r²SCAN predicts that CrNi2Ir in Pmm2, no. 25 has a field gradient Vzz (Cr) of 3.08 ×10²¹ V/m², a field gradient's asymmetry (Cr) of 0.47, a quadrupole coupling size (Cr) of 11.2 MHz and a highest NQR line (Cr) of 5.79 MHz.

r2SCAN+rVV10 predicts that Rb2AuBr2Cl2 in P-1, no. 2 has a calculated least direct gap of 0.75 eV and a calculated band gap with spin-orbit coupling of 0.70 eV.

r²SCAN gives Ac3Cu2RhO9 in C2/m an energy above hull of 22 meV/atom, a cohesive energy of 5.57 eV/atom, a density of 9.35 g/cm³ and a formation energy with spin-orbit coupling of -2.277 eV/atom.

r²SCAN predicts that V2Ru in C2/m has a nearest neighbours (V–Ru) of 2.53 Å and a nearest neighbours (V–V) of 2.55 Å.

r²SCAN predicts that CaNiRuGa2 in I-4m2, no. 119 has a plasma frequency of 2.76 eV, a rms Fermi velocity of 4.55 ×10⁵ m/s, a resistivity times mean free path of 30.7 ×10⁻¹⁶ Ω m², a lowest plasma frequency of 1.14 eV, a highest plasma frequency of 3.29 eV and a resistivity times mean free path along best axis of 22.3 ×10⁻¹⁶ Ω m².

r²SCAN gives Ta2MoCr in P4/mmm a colour CIELAB (L*) of 77, a colour CIELAB (a*) of 0.00, a colour CIELAB (b*) of -1 and a colour CIELAB (C*) of 1.

r²SCAN gives TlAg2VS4 in I-42m, no. 121 a hole mass (in the ab plane) of 0.49 m_e and a hole mass (along c) of 0.25 m_e.

r2SCAN+U predicts that Ca2TiMoO6 in P-1, no. 2 has a largest spin moment within a sphere of 1.06 μB.